| compound | space group | case | method | calculated band gap [eV] | observed |
|---|---|---|---|---|---|
| WPt4Cu3 | #139 | - | DFT-r2SCAN | 0.00 | - |
| Pb2Cd3SeTe4 | #107 | under 1.5 GPa | DFT-PBEsol | 0.00 | - |
| sodium thioarsenate | #121 | using the Ag3AsS4 cell parameters | GW (G₀W₀@PBEsol) | 4.42 | - |
| PbMg2SeTe2 | Cm | - | DFT-PBEsol | 1.34 | - |
| tetragonal cesium lead tribromide | - | -2% [100] uniaxial strain | r2SCANh | 2.69 | - |
| Ta2SnS4Se2 | P3m1 | - | LDA (VWN) | 0.00 | - |
| Cu2SiS3 | #44 | - | DFT-r2SCAN | 0.43 | Cu2SiS3 (phase not stated): band gap = 2.56 eV |
| Ti4CuRh | #123 | - | AM05+SOC | 0.00 | - |
| Ni3InSnS2 | #166 | +0.75% equibiaxial strain in (0001) | DFT-HSE06 | 0.00 | - |
| HfZrTi2Te8 | #10 | -2.25% strain along the [100] axis, no transverse cell relaxation | HSE06+D3(BJ) | 0.00 | - |
| barium hexafluorostannate | #225 | -1.6% equibiaxial strain in (111) | GW (G₀W₀@r2SCAN) | 10.46 | - |
| AIS | #166 | - | SCAN | 0.31 | AgInS2 (phase not stated): band gap = 1.87 eV (approximate) |
| V3Ru2 | #123 | +2% equibiaxial strain in (110) | DFT-r2SCAN | 0.00 | - |
| MgLi2SiS4 | I-42m | on the lattice of MgLi2SiSe4 | SCAN | 3.09 | - |
| Sb2InSn | #123 | -2% equibiaxial strain in (001) | DFT-r2SCAN | 0.00 | - |
| ordered Mg0.25Zn0.75Pd | #123 | - | DFT-HSE06 | 0.00 | - |